Computed values

Formula & Space group & System & Theory & Remark & Result \\
\hline
SrCuF$_4$ & No. 140 & - & r²SCAN & - & band gap pressure coefficient 1.1 meV/GPa; theoretical band gap volume deformation potential -0.08 eV; theoretical V(∂E$_g$^dir/∂V) -0.26 eV; logarithmic volume derivative of the magnetic moment 0.05; hydrostatic bulk modulus 73.7 GPa \\
Rb$_3$La$_2$PmSe$_6$ & No. 12 & - & r2SCAN+rVV10 & - & electron effective mass along b 0.57 m_e; electron effective mass in a direction tilted 2 degrees from the a axis 0.58 m_e; effective mass of electrons at an angle of 2° to the normal of the ab plane 0.69 m_e \\
HfVCr & Imma & - & r²SCAN & - & net magnetic moment μ 0.0 μ_B/atom \\
LiOsO$_3$ & No. 167 & - & HSE06 & - & theoretical minimum direct band gap 2.00 eV \\
Zn$_7$V$_3$O$_{12}$(SO$_4$)(OH)$_3$ & No. 186 & - & HSE06 & - & theoretical band gap 4.3 eV \\
alpha-Tm$_2$Si$_2$O$_7$ & - & - & r2SCAN shifted to the HSE06 gap & - & RI (long-wavelength limit) 1.76; high-frequency dielectric constant 3.11; index of refraction at 589 nm 1.78; birefringence in the long-wavelength limit 0.028; double refraction for 589 nm light 0.029; Abbe value 68 \\
Pt6Cu5As & Immm & - & r²SCAN & metallic, and in good metals electrons carry most of the heat & B/G ratio 3.44; longitudinal sound velocity 4.28 km/s; transverse wave speed c$_T$ 1.96 km/s; average sound velocity 2.21 km/s; Debye temperature θ$_D$ 274 K; minimum lattice thermal conductivity 0.79 W/mK \\
GdTe & Fm-3m & - & r2SCAN+rVV10 & - & unscreened plasma frequency 4.23 eV; rms Fermi velocity ⟨v_F²⟩^(1/2) 5.78 ×10⁵ m/s; electrical resistivity times electron MFP 17.2 ×10⁻¹⁶ Ω m² \\
BaSrMnTe3 & Cmcm & - & r2SCAN+rVV10 & - & DOS effective mass m$_d$* of the conduction band 0.54 m_e; conduction band effective density of states N$_c$ at 300 K 9.9e+18 per cm³; energy offset of the next same-spin conduction band 0.30 eV; hole effective mass 2.7 m_e; hole DOS effective mass 3.4 m_e; valence-band effective DOS at 300 K 1.6e+20 per cm³ \\
NaBi$_2$FeO$_6$ & No. 146 & - & r2SCAN+U & - & volume 13 Å³/atom \\
V$_3$W$_3$Si$_2$ & No. 155 & - & r²SCAN & - & interband ε$_2$ at 3 eV 25; interband ε$_2$ at 5 eV 11 \\
CrPO$_4$ & No. 2 & - & r2SCAN+U & - & splitting between the top valence band and the next same-spin band 0.21 eV \\
Sc$_3$PdO & No. 140 & - & r²SCAN & - & Sc–O nearest-neighbor distance 2.21 Å; Sc–Pd nearest-neighbor distance 2.75 Å \\
Ca$_2$AuZn$_2$P$_3$ & No. 194 & - & r²SCAN & - & reflectance at 450 nm 42 %; reflectance at 550 nm 40 %; reflectance at 633 nm 35 %; reflectance at 650 nm 34 % \\
La2GeTe & R-3m & - & r2SCAN+rVV10 & - & formation energy -1.5 eV/atom \\
Tl$_2$SbF$_5$ & No. 63 & - & r2SCAN+rVV10 shifted to the HSE06 gap & - & RI (long-wavelength limit) 1.87; high-frequency dielectric constant 3.52; index of refraction at 589 nm 1.92; birefringence in the long-wavelength limit 0.073; double refraction for 589 nm light 0.084; Abbe value 26 \\
Ba$_2$InSn$_7$ & No. 115 & - & r²SCAN & - & interband ε$_2$ at 0.5 eV 60; interband ε$_2$ at 0.75 eV 37; interband ε$_2$ at 1 eV 29; interband ε$_2$ at 1.25 eV 25; interband ε$_2$ at 1.5 eV 20; interband ε$_2$ at 2 eV 21 \\
Cu3(OH)2F4 & P21/c & - & HSE06 & - & size of the largest magnetic moment inside any copper atomic sphere 0.80 Bohr magnetons \\
Li3VF6 & C2/c & - & r2SCAN+U & - & formation energy -3.2 eV/atom \\
C$_{19}$H$_{20}$O$_4$ & No. 1 & - & r2SCAN+rVV10 & - & electron effective mass in a direction tilted 2 degrees from the a axis 14 m_e; effective mass of electrons at an angle of 11° to the normal of the ab plane 41 m_e \\
Ba$_2$CaSn$_2$Sb$_4$ & No. 12 & 119Sn Mössbauer spectrum & r2SCAN+rVV10 & - & tin isomer shift referenced to SnO$_2$ or CaSnO$_3$ 2.73 mm/s; tin quadrupole splitting Δ -0.90 mm/s; EFG tensor eigenvalue V$_{zz}$ for Sn 9.57 ×10²¹ V/m²; Sn quadrupolar asymmetry parameter η$_Q$ 0.93 \\
LaNiPH2 & P63/mmc & - & r²SCAN & - & Ni–H nearest-neighbor distance 1.55 Å; Ni–P nearest-neighbor distance 2.36 Å; La–H nearest-neighbor distance 2.43 Å \\
Tm$_5$Ir$_3$ & No. 130 & - & r²SCAN & - & volume 22 Å³/atom \\
MgZn$_3$(CO$_3$)$_4$ & No. 148 & - & r²SCAN & - & C–O nearest-neighbor distance 1.28 Å; Mg–O nearest-neighbor distance 2.09 Å; Zn–O nearest-neighbor distance 2.11 Å \\